| formula | symmetry | case | method | result |
|---|---|---|---|---|
| PtU | R-3m, No. 166 | - | DFT-PBEsol | unit cell dimension a 2.855 Å; unit-cell edge length c 15.21 Å; density ρ 20.10 g/cm^3; nearest-neighbor distance averaged over all atoms 2.855 Å; separation of the closest pair of atoms 2.855 Å |
| CuAu5 | Amm2, No. 38 | - | DFT (r2SCAN) | unit cell dimension a 4.718 Å; length of lattice vector b 2.929 Å; unit-cell edge length c 14.52 Å; density ρ 17.35 g/cm^3; nearest-neighbor distance averaged over all atoms 2.763 Å; separation of the closest pair of atoms 2.724 Å |
| NiCo5 | Pm, No. 6 | - | DFT (r2SCAN) | unit cell dimension a 2.469 Å; length of lattice vector b 3.999 Å; unit-cell edge length c 6.571 Å; density ρ 9.206 g/cm^3; nearest-neighbor distance averaged over all atoms 2.453 Å; mean nearest-neighbour (NN) distance of nickel for a coordination number of 12 2.466 Å |
| ordered Sn0.25Ge0.375Si0.375 | Amm2, No. 38 | Al at the Sn position (Al_Sn), sublattice concentration 1/8 | DFT (r2SCAN) | unit cell dimension a 4.091 Å; length of lattice vector b 8.171 Å; unit-cell edge length c 11.62 Å; average of the 4 shortest interatomic distances from the doping site 2.453 Å; relative change in volume per atom -1.127 % |
| InRh4Ca2Sb3 | C222, No. 21 | Bi at the Sb position (Bi_Sb) (4-fold site), sublattice concentration 1/9 | DFT (r2SCAN) | unit cell dimension a 6.179 Å; length of lattice vector b 6.183 Å; unit-cell edge length c 11.08 Å; average of the 4 shortest interatomic distances from the doping site 2.744 Å; relative change in volume per atom 0.767 % |
| Ag2Pd5Zr | I4/mmm, No. 139 | - | DFT (r2SCAN) | unit cell dimension a 4.067 Å; unit-cell edge length c 15.53 Å; density ρ 10.85 g/cm^3; nearest-neighbor distance averaged over all atoms 2.794 Å; separation of the closest pair of atoms 2.783 Å |
| Sn5Ge4Si3 | P3m1, No. 156 | - | DFT (r2SCAN) | unit cell dimension a 4.215 Å; unit-cell edge length c 21.05 Å |
| Sr2Ag4SbAs3 | C222 | - | DFT (r2SCAN) | unit cell dimension a 6.306 Å; length of lattice vector b 6.350 Å; unit-cell edge length c 11.59 Å |